| Formula | Space group | System | Functional | Remark | Result |
|---|---|---|---|---|---|
| ordered Sn0.25Si0.25Ge0.5 | R3m | (11-20) surface plane, 6.2 Å thick hydrogen-passivated film | DFT-PBEsol | - | EA 3.43 eV |
| Al4Sr | I4/mmm | In-on-Al substitution (InAl) (4-fold site), 1 of 20 replaced | r2SCAN+D3(BJ) | - | electronic density of states near the Fermi level (within about 0.4 eV) 0.249 states/eV per atom |
| Li3Ag | Fm-3m | - | DFT-PBE | - | electronic density of states near the Fermi level (within about 0.4 eV) 0.372 states/eV per atom; G_VRH 8.07 GPa; Hill-averaged Young's modulus 22.32 GPa; Γ-point frequency of the computational cell's topmost phonon branch 381.4 cm-1; isotropic Poisson ratio (VRH) 0.383 |
| Ge2SbGaTe5 | P3m1 | Si-on-Sb substitution (SiSb), 1 of 4 replaced | rev-vdW-DF2 | - | cell length a 4.168 Å; c-axis length 16.76 Å; average bond length at the dopant site (6 nearest neighbors) 2.953 Å; lattice volume change on a per-atom basis -1.298 % |
| MnTiSr2O6 | P4/mmm | - | DFT-PBEsol | - | cell length a 5.410 Å; c-axis length 3.859 Å; density ρ 5.500 g cm⁻³; mean nearest-neighbour (NN) spacing 2.060 Å; Sr–neighbour distance averaged over the 12 closest atoms 2.713 Å |
| ordered Mg0.8Zn0.2O | I4/m | (110) surface plane, 4.7 Å thin film | rigid-ion Morse (force field) | - | surface energy 1.68 J/m^2 |
| VTiS4 | P2/m | 2D slab, 2L | PBE+D3(BJ) | - | work function 5.65 eV |
| Al2CuO4 | I4_1/amd | Sb-on-Cu substitution (SbCu), 1 of 4 replaced | DFT-PBEsol | doubtful | net μ_spin per cell 0.429 μ_B |
| In6P4SbAs | Pm | - | DFT-PBEsol | - | formation enthalpy -0.16 eV per atom |
| ordered W0.5Mo0.5Se2 | P-3m1 | Bi-on-W substitution (BiW), 16.7% Bi substitution | PBE+D3(BJ) | - | theoretical electronic gap between occupied and empty levels 0.000 eV |
| PtGe2 | Pnnm | (010) surface, 9.3 Å film | DFT-PBEsol | - | electronic density of states near the Fermi level (within about 0.2 eV) 0.597 states/eV per atom |
| Hf2ZrCN2 | P3m1 | - | DFT-PBEsol | - | cell length a 3.225 Å; c-axis length 7.888 Å |